Task: estimate the rev-vdW-DF2//r²SCAN+rVV10 result for the etch step (*F)(*NH)AlF2 → the surface without it + AlF3(g) (AlF3 leaving; once the site has reacted with 3 HF) on clean AlN(10-10) surface (cell area 0.93 nm²) (remark: not checked against measurements; a higher saddle may lie on the way; it's only for a move to another site; the saddle may be that of another motion).
Answer: activation barrier (from an intermediate) 0.19 eV, reverse barrier (from the adsorbed products) 0.19 eV and overall barrier (largest rise from any state to a later one, desorption included) 3.72 eV

Task: estimate the r²SCAN+rVV10 result for the reaction O-Zr(NEtMe)3* → O-Zr(NEtMe)(NMeCHMe)* + HNEtMe (hydrogen transfer between ligands; following O-H* + Zr(NEtMe)4 → O-Zr(NEtMe)3* + HNEtMe; the grafted Zr is bonded to one O and one OH of the surface) on α-cristobalite SiO2(101) with 4.9 single silanols per nm² (1.63 nm² cell) (remark: not checked against measurements).
Answer: activation barrier 1.31 eV

Task: estimate the HSE06-D3(BJ)//r²SCAN+rVV10 with a ωB97M-V cluster correction result for the etch step (*Ge)SiHF2 → *GeH + SiF2(g) (SiF2 leaving) on Ge(111) with a single hydrogen atom chemisorbed on each first-layer germanium atom (cell area 1.25 nm²) (remark: r2SCAN+rVV10 missed its lab check on barriers).
Answer: activation barrier 2.55 eV

Q: What does rev-vdW-DF2//r²SCAN+rVV10 give for the reaction Br* + H* → HBr(g) (recombinative desorption) at the two atoms of the upper terrace's last dimer (Si-Br and Ge-H) on rebonded SB step model of otherwise clean Si(001)-(2 × 1) (4.73 nm² supercell) (remark: r2SCAN+rVV10 missed its lab check on barriers; a structure isn't fully relaxed; no saddle was found; other bonds change too; the steps were kept buckled, though a level form with spins is lower in some methods)?
A: The activation barrier is 2.13 eV and the overall barrier (largest rise from any state to a later one, desorption included) is 2.13 eV.

Q: What does rev-vdW-DF2//r²SCAN+rVV10 give for the reaction OH* + EtOH → OEt* + H2O (surface group's replacement) on hydroxylated wurtzite ZnO(0001) with 5.6 bridging OH/nm² (1.08 nm² supercell) (remark: not checked against measurements; a barrierless path may exist; a higher saddle may lie on the way; a lower path may exist; the polar slab has an unscreened field; the product isn't quite the equation's; the saddle covers only a later part of the step)?
A: The activation barrier (from the start of the path) is 0.08 eV, the transition-state energy (relative to the separated reactants) is -1.07 eV and the overall barrier (largest rise from any state to a later one, desorption included) is 1.04 eV.